## Ge2Rh4Zn in P4/mmm, tetragonal
vdW-DF3-opt2 results
remark: doubtful: it includes the strain energy of another functional's geometry
ΔHf: -0.46 eV per atom

## BiSSc in P4/nmm, tetragonal
r²SCAN results
ΔHf: -1.06 eV per atom

## Mo3N6NbTi2 in R3, rhombohedral
vdW-DF-cx results
remark: doubtful: it includes the strain energy of another functional's geometry
ΔHf: -1.13 eV per atom

## F6HfMn in R-3, rhombohedral
GGA-PBEsol results
ΔHf: -3.21 eV per atom

## NbPd2Ta in P4mm, tetragonal
PET-MAD-S 1.6 (machine-learned potential) results
ΔHf: -0.36 eV per atom

## CaClO2Sb in P2_1/m, monoclinic
SevenNet-0 (machine-learned potential) results
ΔHf: -2.14 eV per atom

## Y2SiGeO7 in P21/m
MACE-MPA-0 (machine-learned potential) results
ΔHf: -3.06 eV per atom

## B3CW6 in Amm2, orthorhombic
r²SCAN+SOC results
ΔHf: -0.03 eV per atom

## Ba2NaSr in F-43m, cubic
MACE-MPA-0 (machine-learned potential) results
ΔHf: 0.07 eV per atom

## Ag3GaSr in I4mm, tetragonal
optB88-vdW results
remark: doubtful: it includes the strain energy of another functional's geometry
ΔHf: -0.28 eV per atom

## CsI6LaLiNa in R3, rhombohedral
WC results
ΔHf: -1.58 eV per atom

## BC4CuN4 in P-43m, cubic
PET-OMAD-S (machine-learned potential) results
ΔHf: 0.24 eV per atom

## Cu4GeMg2Zr in P4/mmm, tetragonal
GGA-PBEsol results
ΔHf: -0.06 eV per atom

## AuLaPdY in F-43m, cubic
SCAN results
ΔHf: -0.95 eV per atom

## MgMnO3 ilmenite
HSE results
remark: not the ground state
ΔHf: -2.17 eV per atom

## CuPt2W in P4/mmm, tetragonal
PET-OMAD-S (machine-learned potential) results
ΔHf: -0.26 eV per atom

## BeAgAuSiS4 in I-4
WC results
remark: doubtful: it includes the strain energy of another functional's geometry
ΔHf: -0.50 eV per atom

## Al5NiPt4 in P4/mmm, tetragonal
PET-OMat-S (machine-learned potential) results
ΔHf: -0.88 eV per atom

## BiCaMgPSr in Cmc2_1, orthorhombic
GGA-PBEsol results
ΔHf: -0.94 eV per atom

## InTa3 in P6_3/mmc, hexagonal
PET-OMAD-S (machine-learned potential) results
ΔHf: 0.08 eV per atom

## PbSe4Sr4Te in I4/m, tetragonal
MACE-MPA-0 (machine-learned potential) results
ΔHf: -1.72 eV per atom

## Si5Sn3 in R3m, rhombohedral
DFT-LDA results
ΔHf: 0.15 eV per atom

## Hf2Au3Cu in P4mm
r²SCAN results
ΔHf: -0.48 eV per atom

## Ag3Au3Fr2S4 in P-1, triclinic
BEEF-vdW results
ΔHf: -0.54 eV per atom